HISS predicts that a Sc_Al center in sapphire (aluminum(III) oxide) (net magnetization 1 μB (q = +1), 0 μB (q = 0)) (remark: such values missed their lab check) has an effective mode energy in charge state +1, one-dimensional +1/0 configuration coordinate of 54 meV, a Franck–Condon shift d_FC in charge state 0, from the geometry of charge state +1 of 1.89 eV, a mean number of phonons emitted (Huang–Rhys factor) on relaxing in charge state 0 from the charge +1 geometry of 28, an effective mode energy in charge state 0, one-dimensional +1/0 configuration coordinate of 61 meV and a free-to-bound emission linewidth at 0 K (electron capture in charge state +1) of 0.83 eV.